According to DFT (PBEsol), Ag2PdCd (#123) (remark: doubtful: the cell and its end members may not have kept one structure) has an energy of mixing from Ag3Cd and Pd3Cd in the Pm-3m structure of -76.53 meV/atom.